Simulation summary

At the PBEsol on HSE06 geometries level, Mg on Ga's site next to Mn on Ga's site in wurtzite GaN [P63mc] (charge +1, spin 1, about Cs symmetry, nucleus: Ga with 4 N at 1.93 to 2.05 Å, 3.19 Å from the atom with the most spin) (remark: the isotropic part lacks core polarization) shows an isotropic hf interaction constant a of ⁶⁹Ga of 26.1 MHz and an axial hyperfine coupling constant b of ⁶⁹Ga (with A∥ = a + 2b) of 2.00 MHz. According to PBEsol on HSE06 geometries, V_Ga-Si_Ga in GaAs (charge 0, spin 1, about C1 symmetry, nucleus: Ga with 4 As at 2.45 to 2.52 Å, 5.95 Å from the atom with the most spin) (remark: the ground state is unsure; the isotropic part lacks core polarization) has an isotropic hf interaction constant a of ⁶⁹Ga of 27.1 MHz and an axial hyperfine coupling constant b of ⁶⁹Ga (with A∥ = a + 2b) of 2.73 MHz. At the r²SCAN on HSE06 geometries level, the point defect Mo_Ga in β-Ga₂O₃ (charge 0, spin 3/2, on the Ga site with 6 O at a mean 2.00 Å, about Cs symmetry, nucleus: Ga with 4 O at 1.83 to 1.87 Å, 3.43 Å from the atom with the most spin, mean of 2 alike) (remark: the isotropic part lacks core polarization; in a test radical the isotropic part was over 25% off the all-electron value) shows an isotropic hf interaction constant a of ⁶⁹Ga of 15.9 MHz and an axial hyperfine coupling constant b of ⁶⁹Ga (with A∥ = a + 2b) of 0.68 MHz.